Simulation summary

binary-encounter-Bethe (BEB) theory on Hartree-Fock orbitals with an ωB97M-V threshold run on gaseous FeCl(CO)4, name: tetracarbonylchloroiron (remark: not checked against measurements) finished: total electron-impact ionization cross section at 10 eV = 0.211 Å², total electron-impact ionization cross section at 12 eV = 0.573 Å², total electron-impact ionization cross section at 15 eV = 1.69 Å², total electron-impact ionization cross section at 20 eV = 3.79 Å²
RPBE on rescaled r²SCAN geometries run on cubic Cu (Fm-3m), decohesion at a (100) layer of scandium atoms substituting for copper, 3.92 Sc atoms/nm² (1 per 4 primitive surface cells), charge-neutral supercell, cleaved between atomic layers 1.79 Å apart (remark: not checked against measurements) finished: change in the rigid work of separation per Sc atom (from the pure crystal's) = 0.06 eV, peak traction (in rigid separation, estimated at r2SCAN's peak opening) = 17.4 GPa, relative change in the peak traction (from the pure crystal's, estimated at r2SCAN's peak opening) = -4.8 %
r²SCAN+rVV10 run on Nb(110) with 3.3 Cl per nm² on its terrace, etch step *NbCl3 + *Cl → NbCl4(g) (the Nb is an adatom, and takes Cl from the terrace), 1.23 nm² cell (remark: the saddle may be that of another motion) finished: Nb-Cl distance at the transition state (a bond that the reaction forms) = 3.96 Å, lower bound on the transition state's imaginary frequency = 85 cm-1
rev-vdW-DF2//r²SCAN+rVV10 run on hydroxylated alpha-phase Al2O3(1-102) carrying 4.1 on-top OH and 4.1 bridging OH per nm², etch step *Al + *OH + HF(g) + NH3(g) → *Al-F + H2O(g) + NH3(g) (HF turning OH into H2O, with NH3 as the proton's relay), A_cell = 1.22 nm² (remark: not checked against measurements; a barrierless path may exist; a higher saddle may lie on the way; the saddle covers only a later part of the step) finished: activation barrier (from the start of the path) = 0.50 eV, transition-state energy (relative to the separated reactants) = -2.29 eV
LAK on r²SCAN geometries run on amorphous Ga-Zn oxide (Ga:Zn = 5:1), Ga atom (neighbours O at 1.88, 1.88 and 1.94 Å; H at 1.61 and 2.03 Å; nearest metal Ga at 3.00 Å; 1.61 Å from the defect) at an O vacancy holding two H (charge +1; as two H on metals; the missing O was bonded to 2 Ga and 1 Zn; nearest metals Ga at 1.8 Å, Ga at 2.2 Å, Zn at 2.3 Å, Ga at 2.9 Å and Ga at 3.2 Å) (remark: a learned potential made the glass; the structure isn't a minimum in HSE06; this form is never the stable one in HSE06) finished: net s spin on the atom (in its PAW sphere) = -0.010 electrons, net p spin on the atom (in its PAW sphere) = -0.001 electrons, net d spin on the atom (in its PAW sphere) = 0.021 electrons
r2SCAN run on non-crystalline In–Ga–Zn oxide with [In]:[Ga]:[Zn] = 5:1:6, In atom (neighbours O at 2.08, 2.10, 2.18 and 2.35 Å; H at 1.78 Å; nearest metal Zn at 3.07 Å; 1.78 Å from the defect) at an O vacancy with one H 2.7 Å away (charge 0; as H on metal; the missing O was bonded to 2 In and 2 Zn; the metals nearest to the vacant site are In at 2.0 Å, Zn at 2.0 Å, In at 2.2 Å, Zn at 2.7 Å and Ga at 3.6 Å) (remark: a learned potential made the glass; this form is never the stable one in HSE06) finished: net s spin on the atom (in its PAW sphere) = -0.004 electrons, net p spin on the atom (in its PAW sphere) = 0.005 electrons, net d spin on the atom (in its PAW sphere) = 0.008 electrons
RPBE//rev-vdW-DF2 run on HCOOH adsorbed on Ru(0001) with an F precoverage of 11.8 nm⁻², slab cell with a surface area of 1.02 nm² (remark: the same calculation in rev-vdW-DF2 missed its lab check on clean surfaces) finished: adsorption energy (negative if bound) = -0.49 eV, change in adsorption energy from the clean surface (positive if weaker) = -0.31 eV
DD-PBE0 on HSE06 geometries run on 4H-SiC (P63mc), Ga on Si's site next to interstitial F, 4H polytype, charge -1, spin 1/2, on the hexagonal site of Si, about C1 symmetry, nucleus: Si with 4 C at 1.83 to 1.89 Å, 1.83 Å from the atom with the most spin, mean of 2 alike (remark: this charge is never the stable one; the isotropic part lacks core polarization) finished: isotropic ²⁹Si hyperfine coupling a = 26.6 MHz, axial ²⁹Si hyperfine coupling b (A∥ = a + 2b) = -0.95 MHz
PBEsol run on single Mn adatom on the Hf(0001) surface (remark: the same calculation in r2SCAN+rVV10 missed its lab check on metal adatoms; the adatom is metastable, as it's lower once it enters or rearranges the surface) finished: adsorption energy from the free atom (negative if bound) = -3.424 eV
HSE06 run on monoclinic HfO2 (P21/c), S on O's site next to Sr on Hf's site, charge +1, spin 1/2, on the O site with 3 Hf at a mean 2.08 Å, about C1 symmetry, nucleus: O with 1 S at 1.66 Å, 2 Hf at 2.19 to 2.25 Å and 1 Sr at 2.46 Å, 1.66 Å from the atom with the most spin (remark: this charge is never the stable one) finished: net p spin on the atom (in its PAW sphere) = 0.109 electrons
HSE06 (partly with r²SCAN force constants) + T-matrix and Boltzmann transport run on diamond-cubic Ge (Fd-3m), Ir_Ge, neutral charge state, 1 unpaired electron, defect concentration 1 × 10²⁰ cm⁻³ (remark: the same calculation in r2SCAN missed its lab check; leaves out scattering by the defect's spin or reorientation; from a small supercell, whose images affect the defect strongly) finished: reduction of the lattice thermal conductivity at 300 K = 55 %, added thermal resistivity at 300 K = 19 m K/kW
transition-state theory on HSE06-D3(BJ)//r²SCAN+rVV10 with a CCSD(T) cluster correction run on β-Si3N4(0001) slab with 6.0 NH2 and 6.0 NH surface sites per nm², reaction N-H* + SiH3Me → N-SiH2Me* + H2 (first ligand exchange), A_cell = 1.50 nm² (remark: r2SCAN+rVV10 missed its lab check on barriers) finished: log10 of the rate constant of crossing the barrier in s⁻¹ (from the adsorbed state, 300 °C) = -1.9, log10 of the rate constant of crossing the barrier in s⁻¹ (from the adsorbed state, 400 °C) = 0.0
HISS run on monoclinic ZrO2 (P21/c), Cu_Zr, M_tot = 1 μ_B at q = -2, M_tot = 0 μ_B at q = -3 (remark: this method missed its lab check) finished: transition level above valence band (-2/-3) = 4.76 eV, transition level below conduction band (-2/-3) = 1.38 eV
r2SCAN run on non-crystalline In–Ga–Zn oxide with [In]:[Ga]:[Zn] = 4:2:3, In atom (with a share of the trapped electrons; neighbours O at 2.11, 2.12, 2.17 and 2.20 Å; nearest metal Zn at 2.60 Å; 2.17 Å from the defect) at an O vacancy with one H 3.7 Å away (charge -1; as H on metal; the missing O was bonded to 1 In, 1 Ga and 2 Zn; the metals nearest to the vacant site are Zn at 1.6 Å, In at 2.0 Å, In at 2.2 Å, Zn at 2.3 Å and Ga at 3.0 Å) (remark: a learned potential made the glass; it may ionize in a larger cell; metals trap two of the electrons, and in HSE06 such forms are almost never as stable as charge +1) finished: gain of s electrons in the atom's sphere (relative to the same atom without the defect) = 0.07
RPBE//rev-vdW-DF2 run on C–SiI3 bond scission in cyclo[CH(SiI3)CHCHCHCH]* giving (Cp)* + SiI3* on Mo/Si-terminated tetragonal MoSi2(110) (remark: not checked against measurements) finished: reaction energy (each species adsorbed separately) = -0.41 eV
r2SCAN run on Ni at the Rh(111)/TaN(0001) coincidence interface with N-terminated WC-type TaN, solute at its lowest-energy site, one per 1.00 nm², with TaN strained 1.5% and 1.5% to fit a 16:13 surface-cell match at 13.9° rotation (remark: an idealized interface, with no sites tried inside the TaN) finished: shortest Ni-N distance from the solute = 2.12 Å, shortest Ni-Rh distance from the solute = 2.52 Å, Bader charge of the Ni solute = 0.45 e, Hirshfeld magnetic moment of the Ni solute = 0.89 μB, Voronoi volume of the Ni solute = 12.7 Å³
DD-RSH-CAM run on wurtzite BeO (P63mc), Ag_i (remark: this charge state isn't settled) finished: distance from the Ag atom to its nearest neighbour, O (charge -3) = 2.07 Å, distance from the Ag atom to its nearest neighbour, O (charge -4) = 2.03 Å, distance from the Ag atom to its nearest neighbour, O (charge -5) = 2.04 Å
ωB97X-D3(BJ) run on gaseous WOCl4(py), name: tetrachlorooxo(pyridine)tungsten finished: Hirshfeld charge on the W atom = 0.63 e, Hirshfeld charge on the O atom = -0.23 e, Hirshfeld charge on each Cl atom = -0.15 e, Hirshfeld charge on the pyridine ligand = 0.19 e
RPBE run on NiSi2 (Fm-3m), fluorite-type structure, in shear on (001) along [110], other stresses relaxed (remark: past the first instability in r2SCAN) finished: true shear stress (at 31.5% shear strain) = 15.1 GPa, true shear stress (at 35% shear strain) = 16.2 GPa, true shear stress (at 35.9% shear strain) = 16.3 GPa
harmonic transition-state theory on RPBE//rev-vdW-DF2 run on H-loss step CH3CH2CH2CH2* → CH3CH2CH2CH* + H* on the ScSi(010) slab (Sc/Si-terminated, bulk cell edges c < a < b) finished: log10 of the forward rate constant in s⁻¹ (200 °C) = -6.2, log10 of the forward rate constant in s⁻¹ (300 °C) = -2.9, log10 of the forward rate constant in s⁻¹ (400 °C) = -0.5, log10 of the backward rate constant in s⁻¹ (300 °C, per site at unit coverages) = 5.1
HSE06 run on C on O's site with added F near the interface of amorphous HfO2 on amorphous InGaZnO4, 3.1 Å into the amorphous InGaZnO4 from interface 1 (remark: one site in one model; shallow levels aren't counted; includes a wider rearrangement of the stack) finished: stable charge across the gap of amorphous InGaZnO4 = 5 e
DD-PBE0 on HSE06 geometries run on MgO (Fm-3m), B on Mg's site next to a vacancy of Mg, charge 0, spin 1/2, about Cs symmetry, nucleus: Mg with 6 O at 2.00 to 2.23 Å, 2.23 Å from the atom with the most spin (remark: HSE06, which gave the structure, may spread the hole too far; the isotropic part lacks core polarization) finished: isotropic ²⁵Mg hyperfine coupling a = 5.43 MHz, axial ²⁵Mg hyperfine coupling b (A∥ = a + 2b) = -0.93 MHz
PBEsol ΔSCF on r²SCAN+rVV10 geometries run on bare C54-TiSi2(001), Cl atom (bonded to Ti of the surface; one of 3 alike) of reacted PCl3 (split into P (on Si and Ti) and 3 × Cl (on Ti)), coverage 0.64 per nm² (remark: its lab check passed, but had no case like this; the thin slab distorts; the surface is metastable, as it has a lower form; other products may be lower) finished: core-level Cl 2p3/2 binding energy (from the Fermi level, calibrated to one measured line) = 197.94 eV
ωB97M-V/C-PCM//B3LYP-D4 run on aqueous OH⁻ attack on the In-O bond joining In(OH)2(H2O) and OSn(OH)3 in a cluster model of an In/Ga/Zn/Sn oxide like IGZO or ITO, 1 M etchant, +3 explicit H2O, hydrolytic cleavage (remark: this method missed its lab check; includes the metal's uptake of water; the metal may hold too few waters; forms with a further bridge, which can be much lower, were left out) finished: Gibbs energy of the transition state relative to the separated reactants (In-O breaks and H transfer, 25 °C) = -116.1 kJ/mol